DFT results

tetragonal Fe4AlSi3 (iron aluminum silicide) (P4/mmm, #123) | DFT-r2SCAN | formation energy -0.29 eV/atom
antifluorite Na2Te | DFT-r2SCAN | formation energy -1.13 eV/atom [measured: formation enthalpy = -84 kcal/mol, or -1.21 eV/atom (298 K)]
orthorhombic ZrBi intermetallic (Cmcm, #63) | rev-vdW-DF2 | formation energy -0.42 eV/atom
cubic OSbSc3 (Pm-3m, #221) | r2SCAN+rVV10 | formation energy -1.64 eV/atom